Computed values

| Formula | Symmetry | Theory | Volume [Å³/atom] |
|---|---|---|---|
| HfIrPdZn | I-4m2 | r2SCAN meta-GGA | 15.6 |
| FeGeAsO | P4/nmm | r2SCAN+rVV10 | 18.8 |